Simulation summary

With LDA, we obtain for NO2PbTa (P4/mmm, No. 123) a volume of 13 Å³ per atom.